Calculated properties

Crystal	Theory	W-C bond length to the leaving ligand in the reactant [Å]	Summed Wiberg-Mayer bond order to the departing ligand	Reciprocal of the compliance constant of the bond that breaks [N/m]	Σq_Bader over the atoms of the leaving ligand, reactant state [e]	Vertical electronic dissociation energy (unrelaxed fragments) [kJ mol⁻¹]
gas-phase reaction W(CO)5 → W(CO)4 + CO	PBE0-D3(BJ)	2.040	0.85	238	-0.28	222
gas-phase reaction WMe6 → WMe5 + Me	PBE0-D3(BJ)	2.168	0.85	188	-0.34	262